According to r2SCAN, the (111) surface of ScRhTe (F-43m) (ending in Te over Rh and, on the other side, ending in Sc over Rh) has an average surface formation energy of 1.42 J/m^2 and a mean surface stress (fxx + fyy)/2 (tension positive) of 0.9 N/m.
At the r2SCAN level, Bi₆Ti₃RuO₁₈(001) (P1) (terminated by 2 O, with 2 Bi beneath and, on the other side, terminated by 2 O, with TiRu beneath) shows an average surface formation energy of 0.59 J/m^2 and a mean surface stress (fxx + fyy)/2 (tension positive) of 0.5 N/m.
According to r²SCAN+rVV10, the (10-10) surface of AgInSe2 (P3m1) (ending in half a plane of InSe over AgSe) has an average surface formation energy of 0.33 J/m^2 and a mean surface stress (fxx + fyy)/2 (tension positive) of 0.3 N/m.
According to r²SCAN+rVV10, the (110) surface of Cu2HgGeTe3S (Cm) (ending in half a plane of Hg over Te) has an average surface formation energy of 0.48 J/m^2 and a mean surface stress (fxx + fyy)/2 (tension positive) of 0.2 N/m.
According to r2SCAN, A15 Nb₃Ir(100) (terminated by half a layer of Nb, with Nb₂Ir beneath) has an average surface formation energy of 2.79 J/m^2 and a mean surface stress (fxx + fyy)/2 (tension positive) of 3.1 N/m.
According to r2SCAN, HoTi₂Ga₄(110) (I4/mmm) (HoGa₂-terminated, with Ga beneath and, on the other side, Ga-terminated, with 2 Ti beneath) has an average surface formation energy of 1.54 J/m^2 and a mean surface stress (fxx + fyy)/2 (tension positive) of 2.1 N/m.
According to r²SCAN+rVV10, the (0001) surface of La3TiSb5 (P63/mcm) (ending in La3Sb3 over TiSb2 and, on the other side, ending in TiSb2 over La3Sb3) has an average surface formation energy of 1.07 J/m^2 and a mean surface stress (fxx + fyy)/2 (tension positive) of 0.1 N/m.
According to r2SCAN, the (001) surface of Nb2Ir2InSb (I-42d) (ending in 2 Ir over Nb2InSb and, on the other side, ending in Nb2InSb over 2 Ir) has an average surface formation energy of 2.39 J/m^2 and a mean surface stress (fxx + fyy)/2 (tension positive) of 1.5 N/m.
At the r2SCAN level, double perovskite strontium iron rhenium oxide(101) (I4/m) (Fe-terminated, with O beneath and, on the other side, O-terminated, with SrO, O and Re beneath) shows an average surface formation energy of 1.11 J/m^2 and a mean surface stress (fxx + fyy)/2 (tension positive) of -1.5 N/m.
According to r2SCAN, ZrNiGa(101̄0) (P6̄2m) (ZrNiGa-terminated, with Ga beneath and, on the other side, Ga-terminated, with Ni beneath) has an average surface formation energy of 2.15 J/m^2 and a mean surface stress (fxx + fyy)/2 (tension positive) of 1.8 N/m.
At the r2SCAN level, CaMnIrGe₂(001) (I4̄m2) (terminated by half a layer of Ca, with Ge beneath) shows an average surface formation energy of 1.17 J/m^2 and a mean surface stress (fxx + fyy)/2 (tension positive) of 0.7 N/m.
According to r2SCAN, Ba₃Pt₄Al₄(001) (Cmcm) (Pt-terminated, with 2 Ba beneath and, on the other side, Al-terminated, with BaPt₂Al₂ beneath) has an average surface formation energy of 0.87 J/m^2 and a mean surface stress (fxx + fyy)/2 (tension positive) of 0.3 N/m.